Simulation summary

When LiSrCuF₆ (P312) (+1.5% uniaxial strain along [1-100]) is calculated with HSE06, the lattice constant a is 5.200 Å, the lattice constant c is 5.180 Å, the density is 3.764 g/cm³, the mean distance to the nearest neighbour is 1.961 Å, the shortest distance from F to its first shell of neighbours is 1.883 Å and the longest distance from F to its first shell of neighbours is 2.047 Å.

We ran r2SCAN+D3(BJ) on SbN₉ (R3̄) (at 6 GPa) and found that its lattice constant a is 6.854 Å, its lattice constant c is 17.68 Å, its density is 3.434 g/cm³, its mean distance to the nearest neighbour is 1.259 Å, its shortest distance from Sb to its first shell of neighbours is 2.175 Å and its longest distance from Sb to its first shell of neighbours is 2.175 Å.

When PbSnSeTe (Amm2) (+2% biaxial strain in the (010) plane) is calculated with r2SCAN+rVV10, the lattice constant a is 4.566 Å, the lattice constant b is 4.346 Å, the lattice constant c is 12.45 Å, the density is 7.159 g/cm³, the mean distance to the nearest neighbour is 2.874 Å and the shortest distance from Se to its first shell of neighbours is 2.687 Å.

When Nb2MoRu4Ag (P4/mmm) is calculated with PBEsol, the lattice constant a is 4.245 Å, the lattice constant c is 6.679 Å, the density is 10.95 g/cm³ and the mean distance to the nearest neighbour is 2.677 Å.